DFT results

LAK on r²SCAN geometries gives an In atom (neighbours O at 2.07, 2.10, 2.13, 2.22 and 2.23 Å; nearest metal Ga at 2.89 Å; 2.35 Å from the defect) at an O vacancy (charge +1; the missing O was bonded to 2 In and 1 Ga; nearest metals Ga at 1.7 Å, In at 2.3 Å, In at 2.4 Å, In at 3.1 Å and Ga at 3.5 Å) in amorphous In-Ga oxide (In:Ga = 3:1) (remark: not checked against measurements; a learned potential made the glass; the isotropic part lacks core polarization; this form is never the stable one in HSE06) an isotropic ¹¹⁵In hyperfine coupling of 58.0 MHz, a principal ¹¹⁵In hyperfine value (smallest in size) of 44.0 MHz, a principal ¹¹⁵In hyperfine value (middle in size) of 46.0 MHz and a principal ¹¹⁵In hyperfine value (largest in size) of 83.0 MHz.
PBEsol on r²SCAN geometries predicts that Mo replacing Hf in hafnium carbide [Fm-3m] (remark: not checked against measurements) has a solution energy (against bulk Mo and bulk Hf) of 2.00 eV.
r²SCAN+rVV10 on rescaled rev-vdW-DF2 geometries gives an interstitial O atom beneath the Pd(111) surface (weakest-bound O at 15.1 atoms/nm² (9/cell), most stable subsurface site at depth ≤ 2.15 Å, others still adsorbed) (remark: the same calculation in rev-vdW-DF2 missed its lab check on pure metals; a host atom moved far off its site; metastable, as a structure with a displaced host atom lies over 1 eV lower; reference state: metastable, as a structure with a displaced host atom lies over 1 eV lower) an energy relative to O on the surface of -1.16 eV.
HSE06-D3(BJ)//r²SCAN+rVV10 gives the reaction O-H* + O-SnMe3* → (O)2SnMe2* + CH4 (later ligand exchange; following O-H* + SnMe4 → O-SnMe3* + CH4; the grafted Sn is bonded to one O of the surface) on a-SiO2 at a surface coverage of 4.1 OH/nm² (1.45 nm² surface cell) (remark: one patch of a glass that a learned potential made) a calculated gap of the thin slab with its surface states (before the step) of 6.32 eV, a highest occupied level of the slab (before the step, relative to vacuum) of -7.68 eV, a lowest unoccupied level of the slab (before the step, relative to vacuum) of -1.36 eV and a calculated gap of the thin slab with its surface states (at the transition state) of 5.68 eV.
r²SCAN on HSE06 geometries predicts that Sr on Hf's site next to Sr on Hf's site in HfO2 [Pca21] (charge -1, spin 1/2, about C1 symmetry, nucleus: Hf with 7 O at 2.02 to 2.29 Å, 3.99 Å from the atom with the most spin) (remark: the electron may be partly the host's own) has a net spin on the atom (in its Voronoi cell) of 0.011 electrons.
r²SCAN+rVV10 gives the band of the rock of CH3 bonded to C (mixed with the rock of CH2 bonded to C and O; the 3rd highest in wavenumber of 3 such; 4 modes per cell) at the reacting site after the step O-H* + Si(OEt)4 → O-Si(OEt)3* + EtOH on amorphous InGaZnO4 with 6.9 OH per nm² (1.2 nm² cell) (remark: one small patch, and a learned potential made the glass; the product may have lower forms) a share of the named motion in the band of 30 %.
r²SCAN with semicore states predicts that a Ga atom (bonded to 5 O at 1.86 to 1.96 Å) in non-crystalline In-Ga oxide of metal composition In:Ga = 1:2 (quenched structure 8, no defects) (remark: such values missed their lab check; a learned potential made the glass) has a quadrupole coupling C_Q of ⁷¹Ga of 18.3 MHz.
r²SCAN + one-dimensional multiphonon theory with HSE06 coupling gives the Si–Mg complex (Si_N–Mg_Si) in β-silicon nitride (at the N site with 3 Si neighbors (average distance 1.73 Å), spin moment 1 μB in the 0 charge state and 0 μB in the -1 charge state, with the 0 charge state in a metastable structure) (remark: it has rearranged away from the named sites; other routes probably dominate; such values missed their lab check badly, and real capture can be far faster) a direct multiphonon capture cross-section at 300 K (hole capture at charge -1) of 2.3e-22 cm².